Simulation summary

Within transition-state theory on optB88-vdW//r2SCAN+rVV10 (no better than guessing on published processes), the initial uptake of bis(tert-butylimido)bis(dimethylamido)molybdenum with no inhibitor on bare TiN(100) versus amorphous SiO2 with 4.1 OH per nm² (at 10 Pa precursor) (remark: r2SCAN+rVV10 missed its lab check on sticking probabilities; first steps on ideal surfaces, not a film's selectivity; one patch of a glass that a learned potential made; the slab has a lower form; this approach missed its lab check on selectivity; uptake on SiO2 may be too high; uptake on TiN(100) may be too high) is found to have a lg of the uptake rate on TiN(100) relative to that on SiO2, at 150 °C of 0.0, a lg of the uptake rate on TiN(100) relative to that on SiO2, at 250 °C of 0.0 and a lg of the uptake rate on TiN(100) relative to that on SiO2, at 350 °C of 0.0.